First-principles data

Formula	Space group	Case	Functional	Result
rhombohedral La7CuBr12	R-3	-	r2SCAN+rVV10	calculated density 4.84 g cm⁻³; energy relative to competing phases 53 meV/atom; cohesive energy 4.41 eV per atom; electronic DOS g(E_F) 0.40 per eV per atom
monoclinic Mg5VO6	C2/m	-	r2SCAN+U	rigidity modulus 129 GPa; elastic modulus 309 GPa
orthorhombic LaInO3	-	-	r2SCAN+rVV10	electron DOS mass 0.48 m0; DOS effective mass m_d* for holes 1.73 m0; smallest splitting between the lowest and next conduction bands near the conduction band minimum 1.67 eV; lightest principal electron mass 0.42 m0; largest principal value of the conduction-band effective mass tensor 0.52 m0; abs(E_c↑ − E_c↓) 0.00 eV
rhombohedral Ge3As2Te6	R-3m	scheme: MBD-FI, parts: layers	HSE06+TS (on r2SCAN+rVV10's structures)	HSE06 exfoliation energy E_exf with TS dispersion correction 16.8 meV/Å²
rhombohedral CuGeAsS	R3m	-	HSE06 hybrid DFT	calculated minimum direct band gap 0.45 eV
MgTi11B24	R-3m	(10-11) surface	r2SCAN meta-GGA	surface formation energy 3.22 J/m2
Fe3ZnC	R-3m	-	r2SCAN meta-GGA	calculated density 7.18 g cm⁻³; energy relative to competing phases 97 meV/atom; cohesive energy 4.53 eV per atom; electronic DOS g(E_F) 0.34 per eV per atom
(110) tetragonal RbInTe2 surface	I4/mcm	-	r2SCAN meta-GGA	E_vac − E_VBM 3.44 eV
delafossite CuAlO2	R-3m	Co interstitial	the study of a defect in DD-RSH-CAM (with r2SCAN's lattice and size correction)	DD-RSH-CAM donor transition level below the conduction band minimum 0.92 eV; DD-RSH-CAM energy separation between the deepest defect level and the nearer of the VBM and CBM 2.06 eV
tetragonal Pd6PbTe2	I4mm	-	r2SCAN meta-GGA	calculated density 10.47 g cm⁻³; energy relative to competing phases 23 meV/atom; cohesive energy 3.89 eV per atom; electronic DOS g(E_F) 0.40 per eV per atom
pyroxene CaMnGe2O6	-	-	r2SCAN+U+rVV10	volume per atom 12.2 A^3/atom
mu-Nb6Co7	R-3m	-	r2SCAN meta-GGA	volume per atom 13.9 A^3/atom